Crystal  Space group  Method  Result
Nd2Rh2Pd4B  P4/mmm  r2SCAN, with independent particles  film extinction coefficient at 365 nm 2.87; refractive index n of the film at 365 nm 2.56
TaMoN  P4/nmm, No. 129  DFT-r2SCAN  G-modulus 183.1 GPa; Young's modulus 462 GPa
MnPd$_{7}$  Fm$\bar{3}$m, No. 225  DFT-r2SCAN  density 11.12 g/cm3; energy relative to competing phases -1 meV/atom; cohesive energy 4.18 eV per atom
MgSnO$_{3}$  R3c, No. 161  r2SCANh  magnetic moment per atom 0.00 μ_B/atom